formula; system; functional; remark; binding energy (positive if bound) relative to interstitial F 6.0 Å into the Al0.25Ga0.75N (Fermi level at mid-gap of Al0.25Ga0.75N) [eV]; binding energy (positive if bound) relative to interstitial F 6.0 Å into the Al0.25Ga0.75N (Fermi level at the CBM of Al0.25Ga0.75N) [eV]
an N dangling bond (backed by two Ga and one Al) with added F near the interface of Si3N4 on the polar faces of Al0.25Ga0.75N; 1.1 Å into the Al0.25Ga0.75N from interface 2, the N face, (000-1), of Al0.25Ga0.75N against Si3N4; HSE06; "one site in one model; the site was built around H, so may be tight; a lower structure may be missing; the passivant doesn't stay bonded at the defect; the defect moves or rebonds away from this site; its depth differs with its charge; not checked against measurements"; 1.75; 1.46